Simulation summary

compound, functional, interface separation energy [J/m2], smallest cross-interface atomic separation [Å], interface dipole barrier [eV]
cubic Rb2SnCl6(100) on a cubic RbCl(100) substrate, r²SCAN+rVV10, 0.15, 3.32, -0.09